Within HSE06, ScNbFeSiGe [Cm] (remark: doubtful: it includes the strain energy of another functional's geometry) is found to have an excess enthalpy over a mechanical mixture of C2/m ScNbFeSi₂ and C2/m ScNbFeGe₂ of 3.504 meV/atom.